With r²SCAN with semicore states, we obtain for an O atom (bonded to 3 In and 1 Zn at 1.97 to 2.21 Å) in a-InGaZnO4 model prepared by cooling at 270 K/ps (no defects, quench #7) (remark: such values missed their lab check; a learned potential made the glass) a nuclear quadrupole coupling constant C_Q of ¹⁷O of 2.03 MHz.